Relaxed structures from a DFT study of W on Si's site at the perfect 60° dislocation in Si (Fd-3m)

They can include metastable forms and reference structures, such as a clean host or a free molecule. Learned potentials proposed many of the starting structures, and made any amorphous part.

The defect in the dipole's cell (Si575W), relaxed in r2SCAN:
576
Lattice="18.2425 -18.9558 -1.0481 21.6862 18.9558 0.6063 0 0 15.3992" pbc="T T T"
Si 23.838 -0.387 -0.164
Si 17.633 -2.761 -0.062
Si 19.813 -16.203 0.013
Si 22.101 -15.404 0.024
Si 22.272 -5.916 0.047
Si 15.483 -3.596 0.006
Si 22.127 -3.548 -0.034
Si 24.345 -2.73 -0.013
Si 15.468 -15.432 0.069
Si 15.633 -13.081 0.136
Si 22.273 -13.035 0.072
Si 24.548 -12.271 0.111
Si 17.841 -12.25 0.09
Si 17.894 -9.889 0.107
Si 24.598 -9.875 0.107
Si 20.106 -9.082 0.082
Si 13.505 -6.828 0.146
Si 20.059 -6.717 0.05
Si 26.85 -6.646 0.115
Si 15.647 -5.948 0.087
Si 29.113 -3.309 0.106
Si 11.298 -3.178 0.144
Si 13.546 -9.145 0.177
Si 26.854 -9.073 0.164
Si 29.103 -5.761 0.173
Si 11.348 -9.874 0.346
Si 10.89 -0.93 0.331
Si 31.528 -2.607 0.367
Si 32.104 -0.258 0.43
Si 9.13 -6.145 0.481
Si 38.771 -0.424 0.517
Si 34.421 0.414 0.522
Si 6.915 -6.79 0.6
Si 9.143 -3.859 0.587
Si 34.931 2.738 0.728
Si 4.986 -2.748 0.756
Si 30.804 3.881 0.919
Si 33.039 6.777 0.89
Si 5.426 -0.412 0.971
Si 7.703 0.308 1.04
Si 1.127 0.411 0.977
Si 30.822 6.159 1.032
Si 8.398 2.617 1.133
Si 28.605 9.858 1.133
Si 10.843 3.287 1.34
Si 10.843 5.741 1.294
Si 26.474 6.755 1.279
Si 13.09 9.057 1.311
Si 26.417 9.092 1.276
Si 24.302 13.063 1.345
Si 28.676 3.155 1.379
Si 24.481 3.532 1.432
Si 17.681 5.911 1.425
Si 24.323 5.894 1.354
Si 13.097 6.631 1.356
Si 19.893 6.708 1.42
Si 19.84 9.071 1.394
Si 15.344 9.864 1.371
Si 22.052 9.871 1.365
Si 22.097 12.232 1.391
Si 15.388 12.261 1.372
Si 17.662 13.024 1.413
Si 24.453 15.416 1.419
Si 29.245 0.87 1.501
Si 15.627 2.723 1.49
Si 22.314 2.743 1.526
Si 17.836 3.546 1.506
Si 17.821 15.393 1.464
Si 20.107 16.187 1.478
Si 13.978 -0.458 1.672
Si 20.539 -0.417 1.723
Si 27.269 -0.353 1.688
Si 16.117 0.387 1.659
Si 22.711 0.409 1.739
Si 18.747 -15.402 1.949
Si 18.764 -3.567 1.878
Si 25.567 -3.496 1.942
Si 14.38 -2.808 1.926
Si 20.949 -2.762 1.867
Si 16.507 -16.239 1.973
Si 18.927 -13.041 2.004
Si 21.167 -12.238 1.997
Si 21.223 -9.869 2.006
Si 16.804 -9.093 2.039
Si 23.463 -9.079 2.021
Si 16.745 -6.74 2.013
Si 23.43 -6.697 1.983
Si 18.93 -5.926 1.967
Si 25.668 -5.883 2.022
Si 12.366 -3.904 2.048
Si 27.832 -2.647 1.986
Si 14.593 -12.25 2.075
Si 14.621 -9.916 2.099
Si 27.977 -9.923 2.108
Si 30.233 -6.621 2.129
Si 12.439 -6.186 2.124
Si 32.52 -5.876 2.247
Si 10.241 -9.159 2.308
Si 32.64 -3.486 2.285
Si 10.233 -6.859 2.368
Si 34.98 -2.758 2.353
Si 35.455 -0.421 2.436
Si 31.36 0.723 2.445
Si 5.866 -5.967 2.547
Si 8.122 -2.953 2.547
Si 37.737 0.381 2.457
Si 5.935 -3.639 2.648
Si 33.991 3.639 2.686
Si 10.842 -0.896 2.776
Si 31.786 2.995 2.79
Si 34.077 5.964 2.787
Si 2.174 -0.399 2.901
Si 4.466 0.404 2.939
Si 8.562 -0.671 2.961
Si 4.948 2.74 2.996
Si 29.716 6.846 2.991
Si 29.698 9.144 3.042
Si 7.296 3.463 3.06
Si 7.42 5.855 3.092
Si 27.559 6.036 3.22
Si 9.71 6.597 3.195
Si 11.966 9.9 3.217
Si 25.322 9.909 3.198
Si 25.35 12.242 3.245
Si 12.151 2.623 3.32
Si 14.289 5.874 3.301
Si 21.016 5.914 3.347
Si 16.523 6.691 3.338
Si 23.21 6.706 3.283
Si 16.484 9.071 3.305
Si 23.147 9.065 3.275
Si 18.722 9.86 3.319
Si 18.771 12.229 3.334
Si 21.012 13.026 3.327
Si 25.546 2.766 3.39
Si 14.399 3.492 3.379
Si 21.181 3.557 3.433
Si 27.617 3.708 3.377
Si 21.182 15.388 3.39
Si 23.426 16.218 3.371
Si 12.69 0.304 3.5
Si 18.998 2.747 3.451
Si 17.223 -0.425 3.627
Si 19.386 0.399 3.617
Si 26.116 0.465 3.608
Si 23.94 -0.401 3.662
Si 22.118 -3.557 3.812
Si 17.641 -2.767 3.793
Si 24.336 -2.748 3.832
Si 19.815 -16.201 3.862
Si 15.471 -15.431 3.915
Si 22.099 -15.398 3.872
Si 22.271 -13.031 3.921
Si 17.847 -12.251 3.941
Si 20.107 -9.085 3.931
Si 20.057 -6.72 3.896
Si 15.646 -5.955 3.942
Si 22.27 -5.924 3.895
Si 15.493 -3.6 3.851
Si 11.221 -2.996 3.857
Si 15.639 -13.076 3.98
Si 24.545 -12.269 3.958
Si 17.895 -9.89 3.957
Si 24.596 -9.875 3.955
Si 26.853 -9.079 4.015
Si 26.847 -6.655 3.97
Si 29.102 -5.777 4.033
Si 29.105 -3.33 3.981
Si 13.55 -9.177 4.057
Si 13.517 -6.867 4.051
Si 11.343 -9.897 4.201
Si 31.525 -2.658 4.213
Si 9.138 -6.094 4.32
Si 32.139 -0.339 4.348
Si 6.923 -6.749 4.446
Si 9.136 -3.796 4.412
Si 38.779 -0.431 4.372
Si 34.446 0.405 4.379
Si 5.009 -2.75 4.621
Si 34.93 2.739 4.582
Si 33.024 6.752 4.744
Si 1.113 0.415 4.821
Si 30.803 3.8 4.79
Si 5.52 -0.424 4.863
Si 30.809 6.096 4.872
Si 7.869 0.287 4.978
Si 8.429 2.623 4.994
Si 28.599 9.901 4.986
Si 10.849 5.745 5.149
Si 26.428 6.855 5.104
Si 26.397 9.166 5.113
Si 10.857 3.295 5.199
Si 24.303 5.933 5.214
Si 13.101 6.633 5.207
Si 13.092 9.058 5.162
Si 19.839 9.073 5.244
Si 15.347 9.859 5.224
Si 22.055 9.869 5.21
Si 22.098 12.233 5.241
Si 15.393 12.252 5.226
Si 24.309 13.055 5.196
Si 15.614 2.723 5.337
Si 28.718 2.985 5.318
Si 24.447 3.576 5.302
Si 17.678 5.909 5.275
Si 19.892 6.707 5.269
Si 17.665 13.016 5.264
Si 17.829 15.383 5.318
Si 24.467 15.413 5.278
Si 20.11 16.182 5.327
Si 22.3 2.748 5.372
Si 17.83 3.541 5.356
Si 13.843 -0.503 5.495
Si 20.559 -0.417 5.545
Si 16.01 0.375 5.493
Si 22.725 0.406 5.532
Si 27.263 -0.328 5.626
Si 18.767 -3.572 5.731
Si 20.951 -2.764 5.715
Si 16.514 -16.236 5.821
Si 18.753 -15.405 5.801
Si 23.422 -6.707 5.835
Si 18.936 -5.93 5.818
Si 12.294 -3.734 5.811
Si 25.548 -3.512 5.792
Si 14.382 -2.81 5.763
Si 27.796 -2.647 5.842
Si 18.929 -13.044 5.857
Si 14.601 -12.272 5.928
Si 21.168 -12.243 5.851
Si 21.221 -9.874 5.858
Si 16.806 -9.094 5.889
Si 23.459 -9.087 5.873
Si 16.752 -6.74 5.863
Si 12.391 -6.059 5.94
Si 25.657 -5.895 5.874
Si 14.635 -9.947 5.958
Si 27.977 -9.922 5.96
Si 30.234 -6.626 5.987
Si 10.244 -9.139 6.147
Si 32.522 -5.882 6.1
Si 32.645 -3.494 6.147
Si 10.224 -6.837 6.207
Si 34.987 -2.764 6.204
Si 35.475 -0.429 6.299
Si 37.752 0.381 6.312
Si 31.369 0.661 6.301
Si 5.88 -5.953 6.407
Si 8.184 -2.949 6.422
Si 29.086 0.889 6.397
Si 5.979 -3.624 6.514
Si 34.001 3.63 6.549
Si 34.08 5.956 6.636
Si 2.141 -0.397 6.74
Si 31.813 2.947 6.654
Si 4.418 0.414 6.753
Si 4.941 2.744 6.84
Si 29.71 6.86 6.816
Si 8.764 -0.725 6.918
Si 7.293 3.476 6.902
Si 7.417 5.863 6.939
Si 29.704 9.158 6.876
Si 27.504 6.182 7.033
Si 9.709 6.6 7.045
Si 27.571 3.902 7.118
Si 23.2 6.727 7.143
Si 23.143 9.082 7.131
Si 11.968 9.897 7.07
Si 25.323 9.918 7.068
Si 25.36 12.252 7.106
Si 12.155 2.592 7.179
Si 25.566 2.788 7.222
Si 14.398 3.481 7.234
Si 14.289 5.866 7.154
Si 21.015 5.915 7.199
Si 16.523 6.688 7.191
Si 16.483 9.07 7.159
Si 18.721 9.86 7.172
Si 18.768 12.229 7.19
Si 21.009 13.024 7.178
Si 21.172 15.386 7.244
Si 23.41 16.217 7.216
Si 18.996 2.746 7.301
Si 21.178 3.555 7.286
Si 17.222 -0.421 7.438
Si 12.755 0.278 7.425
Si 19.397 0.398 7.439
Si 23.824 -0.405 7.5
Si 25.964 0.436 7.45
Si 17.632 -2.762 7.637
Si 19.811 -16.206 7.721
Si 22.1 -15.407 7.728
Si 20.053 -6.724 7.75
Si 22.265 -5.928 7.747
Si 15.482 -3.597 7.706
Si 22.112 -3.562 7.662
Si 24.32 -2.741 7.679
Si 15.488 -15.436 7.77
Si 15.641 -13.084 7.838
Si 22.271 -13.038 7.775
Si 17.845 -12.252 7.791
Si 24.547 -12.274 7.813
Si 17.893 -9.892 7.808
Si 24.596 -9.879 7.809
Si 20.104 -9.087 7.782
Si 13.504 -6.829 7.845
Si 26.846 -6.654 7.821
Si 15.646 -5.949 7.787
Si 29.095 -3.313 7.83
Si 11.3 -3.174 7.844
Si 13.545 -9.147 7.876
Si 26.852 -9.079 7.866
Si 29.098 -5.766 7.883
Si 11.346 -9.875 8.042
Si 10.891 -0.926 8.031
Si 31.53 -2.643 8.063
Si 9.13 -6.138 8.182
Si 32.199 -0.334 8.22
Si 6.914 -6.777 8.302
Si 9.145 -3.853 8.287
Si 38.757 -0.425 8.254
Si 34.477 0.393 8.252
Si 34.959 2.726 8.43
Si 4.985 -2.747 8.457
Si 30.792 3.853 8.606
Si 33.032 6.776 8.581
Si 5.424 -0.411 8.672
Si 7.702 0.309 8.74
Si 1.118 0.407 8.694
Si 30.818 6.138 8.696
Si 29.03 0.941 8.849
Si 8.397 2.617 8.834
Si 28.598 9.874 8.836
Si 28.631 3.19 9.03
Si 10.843 3.287 9.04
Si 10.844 5.74 8.994
Si 26.424 6.841 8.994
Si 13.093 9.052 9.013
Si 26.395 9.153 8.988
Si 24.303 13.062 9.047
Si 24.457 3.582 9.136
Si 17.683 5.911 9.127
Si 24.294 5.935 9.067
Si 13.099 6.628 9.056
Si 19.895 6.709 9.121
Si 19.84 9.073 9.096
Si 15.346 9.863 9.078
Si 22.051 9.876 9.065
Si 22.095 12.236 9.092
Si 15.389 12.261 9.088
Si 17.663 13.024 9.122
Si 24.453 15.415 9.121
Si 15.629 2.723 9.192
Si 22.308 2.749 9.224
Si 17.838 3.545 9.209
Si 17.819 15.394 9.186
Si 20.105 16.186 9.188
Si 13.982 -0.457 9.373
Si 20.532 -0.416 9.41
Si 27.176 -0.301 9.401
Si 16.123 0.387 9.36
Si 22.702 0.405 9.41
Si 18.762 -3.569 9.578
Si 25.548 -3.498 9.638
Si 14.382 -2.807 9.626
Si 20.946 -2.762 9.565
Si 16.497 -16.243 9.689
Si 18.74 -15.405 9.657
Si 18.923 -13.044 9.708
Si 21.164 -12.242 9.7
Si 21.22 -9.873 9.708
Si 16.799 -9.098 9.738
Si 23.459 -9.083 9.723
Si 16.743 -6.745 9.712
Si 23.424 -6.702 9.684
Si 18.927 -5.93 9.667
Si 25.658 -5.884 9.721
Si 12.368 -3.902 9.747
Si 27.789 -2.612 9.687
Si 14.582 -12.262 9.77
Si 14.616 -9.925 9.797
Si 27.977 -9.925 9.81
Si 30.232 -6.63 9.832
Si 12.44 -6.185 9.823
Si 10.242 -9.156 10.004
Si 32.511 -5.865 9.96
Si 32.613 -3.468 10.019
Si 31.117 0.697 10.035
Si 10.234 -6.857 10.067
Si 34.958 -2.751 10.069
Si 8.124 -2.95 10.248
Si 35.389 -0.409 10.223
Si 37.696 0.382 10.197
Si 5.866 -5.962 10.252
Si 5.937 -3.636 10.35
Si 31.787 2.918 10.437
Si 33.979 3.61 10.366
Si 10.845 -0.895 10.476
Si 34.065 5.941 10.471
Si 2.178 -0.402 10.61
Si 4.468 0.403 10.643
Si 8.565 -0.669 10.66
Si 4.948 2.74 10.699
Si 29.722 6.841 10.662
Si 29.704 9.141 10.731
Si 7.297 3.462 10.762
Si 7.42 5.854 10.794
Si 27.542 6.099 10.893
Si 9.71 6.596 10.896
Si 11.967 9.895 10.916
Si 25.316 9.928 10.922
Si 12.152 2.622 11.02
Si 27.61 3.789 11.04
Si 14.291 5.872 11.002
Si 16.526 6.689 11.041
Si 23.2 6.729 10.998
Si 16.485 9.07 11.01
Si 23.141 9.082 10.983
Si 18.724 9.859 11.023
Si 18.773 12.227 11.04
Si 25.348 12.256 10.959
Si 21.014 13.025 11.032
Si 25.556 2.785 11.064
Si 14.401 3.491 11.08
Si 21.189 3.56 11.139
Si 21.016 5.917 11.053
Si 21.183 15.386 11.097
Si 23.427 16.215 11.076
Si 12.693 0.304 11.2
Si 19.005 2.747 11.156
Si 17.233 -0.424 11.329
Si 19.399 0.4 11.319
Si 26.056 0.465 11.31
Si 23.9 -0.392 11.351
Si 22.118 -3.554 11.512
Si 17.643 -2.767 11.495
Si 24.331 -2.733 11.532
Si 19.813 -16.201 11.566
Si 15.435 -15.439 11.62
Si 22.097 -15.397 11.574
Si 22.27 -13.031 11.622
Si 17.833 -12.256 11.641
Si 20.102 -9.087 11.631
Si 20.055 -6.721 11.597
Si 15.644 -5.958 11.642
Si 22.268 -5.922 11.596
Si 15.494 -3.602 11.552
Si 11.222 -2.995 11.557
Si 15.619 -13.084 11.681
Si 24.544 -12.269 11.659
Si 17.889 -9.894 11.657
Si 24.594 -9.876 11.656
Si 26.849 -9.077 11.714
Si 13.515 -6.874 11.75
Si 26.841 -6.653 11.669
Si 29.092 -5.779 11.722
Si 29.089 -3.339 11.664
Si 13.544 -9.186 11.754
Si 11.338 -9.913 11.894
Si 31.459 -2.594 11.92
Si 9.141 -6.094 12.02
Si 6.927 -6.754 12.145
Si 9.137 -3.796 12.112
Si 38.776 -0.429 12.083
Si 31.768 -0.207 12.141
Si 34.224 0.43 12.119
Si 5.012 -2.75 12.323
Si 34.883 2.729 12.289
Si 30.851 3.752 12.436
Si 33.017 6.731 12.43
Si 1.112 0.415 12.525
Si 30.806 6.057 12.531
Si 5.529 -0.425 12.563
Si 7.874 0.287 12.678
Si 8.431 2.623 12.695
Si 28.609 9.893 12.681
Si 28.781 2.842 12.819
Si 10.85 5.745 12.848
Si 26.443 6.847 12.812
Si 26.408 9.162 12.828
Si 10.858 3.295 12.899
Si 24.31 5.942 12.915
Si 13.102 6.632 12.907
Si 13.092 9.056 12.862
Si 19.839 9.07 12.948
Si 15.345 9.862 12.925
Si 22.053 9.871 12.92
Si 22.099 12.233 12.947
Si 15.389 12.257 12.931
Si 24.309 13.058 12.909
Si 15.618 2.723 13.038
Si 24.478 3.592 12.979
Si 17.679 5.906 12.979
Si 19.892 6.706 12.974
Si 17.663 13.019 12.967
Si 17.82 15.387 13.023
Si 24.47 15.414 12.984
Si 20.104 16.183 13.03
Si 22.325 2.759 13.077
Si 17.834 3.538 13.059
Si 13.848 -0.503 13.195
Si 27.28 -0.299 13.216
Si 16.015 0.375 13.195
Si 22.74 0.419 13.246
Si 20.572 -0.409 13.258
Si 18.772 -3.569 13.433
Si 20.957 -2.758 13.417
Si 16.495 -16.235 13.519
Si 18.741 -15.404 13.499
Si 21.165 -12.24 13.55
Si 23.429 -6.695 13.535
Si 18.936 -5.929 13.518
Si 12.295 -3.735 13.51
Si 25.569 -3.472 13.489
Si 14.383 -2.811 13.463
Si 27.819 -2.599 13.513
Si 18.923 -13.043 13.555
Si 14.576 -12.284 13.628
Si 21.222 -9.87 13.557
Si 16.8 -9.099 13.589
Si 23.462 -9.079 13.573
Si 16.751 -6.742 13.563
Si 12.393 -6.06 13.639
Si 25.663 -5.868 13.572
Si 14.626 -9.955 13.658
Si 27.977 -9.919 13.658
Si 30.233 -6.622 13.677
Si 10.253 -9.142 13.844
Si 32.514 -5.859 13.794
Si 32.617 -3.461 13.832
Si 10.227 -6.84 13.905
Si 34.965 -2.747 13.898
Si 35.405 -0.403 13.968
Si 37.711 0.387 13.999
Si 5.884 -5.959 14.107
Si 8.185 -2.951 14.121
Si 5.981 -3.629 14.214
Si 30.75 0.769 14.179
Si 33.934 3.605 14.249
Si 34.052 5.933 14.335
Si 2.154 -0.396 14.433
Si 4.427 0.415 14.45
Si 31.732 2.911 14.377
Si 4.946 2.745 14.538
Si 29.778 6.848 14.5
Si 8.765 -0.727 14.618
Si 7.296 3.477 14.601
Si 7.419 5.864 14.638
Si 29.716 9.151 14.57
W 28.287 1.436 14.728
Si 27.597 6.131 14.693
Si 9.709 6.603 14.744
Si 27.577 3.833 14.844
Si 23.21 6.717 14.849
Si 23.15 9.073 14.835
Si 11.967 9.901 14.766
Si 25.332 9.904 14.778
Si 25.365 12.243 14.813
Si 12.154 2.591 14.878
Si 25.573 2.754 14.884
Si 14.397 3.481 14.933
Si 14.287 5.866 14.854
Si 21.021 5.914 14.901
Si 16.521 6.686 14.89
Si 16.481 9.067 14.856
Si 18.72 9.857 14.871
Si 18.768 12.225 14.887
Si 21.008 13.023 14.879
Si 21.175 15.384 14.94
Si 23.412 16.22 14.915
Si 19.004 2.746 15.003
Si 21.189 3.555 14.986
Si 17.227 -0.42 15.142
Si 12.753 0.276 15.124
Si 26.026 0.308 15.087
Si 19.404 0.399 15.148
